First-principles data

crystal & space group & system & method & remark & result \\
\hline
wurtzite GaN & - & Pt-on-Ga substitution (Pt$_{Ga}$), charge q = +1, electron spin 1, symmetry ≈ Cs & PBEsol on HSE06 geometries & the ground state is unsure & total gallium spin population 0.11 electrons; total nitrogen spin population 1.06 electrons; total platinum spin population 0.83 electrons \\
β-Ga$_{2}$O$_{3}$ & No. 12 & Sr-on-Ga substitution (Sr$_{Ga}$), charge +1, spin 1, on the Ga site with 6 O at a mean 2.00 Å, about Cs symmetry & DD-PBE0 on HSE06 geometries & a lower, rearranged state exists & total gallium spin population -0.03 electrons; total oxygen spin population 2.01 electrons; total strontium spin population 0.02 electrons \\